Calculated properties

- monoclinic K$_{2}$CaSnGeS$_{4}$ (Cm, monoclinic): r²SCAN bulk modulus 27 GPa
- orthorhombic ordered Rb$_{0.75}$K$_{0.25}$H (Cmmm, orthorhombic): GGA-PBEsol mean electronic relative permittivity 2.936, long-wavelength refractive index (mean over directions) 1.713